[r2SCAN on HSE06 geometries] wurtzite GaN (P63mc), Mn on Ga's site next to interstitial Be, charge +2, spin 2, about Cs symmetry, nucleus: Ga with 4 N at 1.94 to 1.98 Å, 3.22 Å from the atom with the most spin (remark: the isotropic part lacks core polarization; in a test radical the isotropic part was over 25% off the all-electron value): Fermi contact term for ⁶⁹Ga = 21.1 MHz, axial hyperfine coupling constant b of ⁶⁹Ga (with A∥ = a + 2b) = 0.93 MHz